With hybrid DFT (HSE06), we obtain for a near-interfacial Ge DB with three back bonds to Si in a stack of SiO2 on strain-relaxed (001) Si0.75Ge0.25 (0.6 Å deep in Si0.75Ge0.25, measured from interface 2) (remark: one site in one model; this method failed its lab check on Si and SiC) an ε(0/-1) − E_VBM, Si0.75Ge0.25 of 0.70 eV, a (0/-1) charge transition level below the CBM of Si0.75Ge0.25 of 0.30 eV, a Fermi level above the amorphous SiO2 VBM at which charge states 0 and -1 have equal formation energy of 4.74 eV and an EC − Et (0/-1, a-SiO2) of 2.73 eV.
Calculations on B on Si's site with added H near the interface of HfO2/SiO2 on Si0.75Ge0.25(001) strained to Si (3.1 Å into the Si0.75Ge0.25 from interface 1, the upper (001) face of Si0.75Ge0.25 against SiO2) with DFT (r2SCAN) (remark: one site in one model; one charge is only metastable; the same calculation in HSE06 missed its lab check) yield an ε(0/-1) − E_VBM, Si0.75Ge0.25 of 0.64 eV.